Q: What does B3LYP-D4/C-PCM with 12 explicit outer waters give for the aqueous [AuCl2]⁻ ion (singlet state, linear geometry)?
A: The mean bond length from Au to Cl is 2.325 Å, the number of hydrogen bonds donated to the outer waters is 0.00 and the number of hydrogen bonds accepted from the outer waters is 5.